Calculated properties

According to r²SCAN, an O atom (bonded to 1 In, 1 Ga and 1 Zn; 3.74 Å from the defect) (the higher in coupling of 2 such) at an O vacancy holding one H (charge +1; as H on metal; the missing O was bonded to 1 Ga and 2 Zn; nearest metals Ga at 1.9 Å, Zn at 2.1 Å, Zn at 2.2 Å, Zn at 3.0 Å and Ga at 3.0 Å) in amorphous InGaZnO4 of low density (5.24 g/cm³) (remark: such values missed their lab check; a learned potential made the glass; includes a lasting rearrangement of the glass) has a C_Q(¹⁷O) of 5.03 MHz and an asymmetry ηQ of the quadrupole coupling tensor of 0.75.